First-principles data

ordered Hf0.5Zr1.5N2O (Amm2) / DFT-HSE06 / average bond length from Hf to its 5 closest atoms: 2.095 angstrom